DFT results

compound; symmetry; method; θ_D from the mean sound velocity [K]
Al5P2As2Sb; No. 44; PET-OMAD-S (machine-learned potential); 376.8
TiAgAl2; P-6m2; LDA; 457.1
SrCaSbI; No. 160; GGA-PBEsol; 183.8
BaHfN2; No. 122; GGA-PBEsol; 252.1
YAlSn; No. 187; GGA-PBEsol; 303.1
Cs4AuIBrCl; No. 10; PET-MAD-S 1.6 (machine-learned potential); 103.2
Sn3Pb2Si3; No. 38; MACE-MPA-0 (machine-learned potential); 134.8
MgTaRu2; No. 123; GGA-PBEsol; 388.2
Sr3Lu2Ag2O5Se2; I4/mmm; GGA-PBEsol; 289.8
La3LuS4; No. 65; GGA-PBEsol; 302.9
ZrCuIn2; No. 123; GGA-PBEsol; 327.8
LaAgCdAs2; No. 156; GGA-PBEsol; 230.2
Ga2B3P5; Imm2; PET-OMAD-S (machine-learned potential); 642.6
ZrInSeS; No. 160; GGA-PBEsol; 236.2
MgLi2SnSe3Te; No. 8; GGA-PBEsol; 190.7
Hf3Ni6Zn2Ga; Immm; GGA-PBEsol; 296.4